Calculated properties

compound & case & method & remark & shortest edge of the pseudocubic cell [Å] & middle edge of the pseudocubic cell [Å] & longest edge of the pseudocubic cell [Å] \\
\hline
polar orthorhombic (Pca21) HfO2 with Ca on 6.25% of the cation sites and compensating vacancies on 3.12% of the O sites & clamped to the polar phase's (111) plane at -2% biaxial strain, in its own lowest orientation, one quasi-random Hf30Ca2O62 cell & LDA & not checked against measurements & 4.946 & 5.012 & 5.146 \\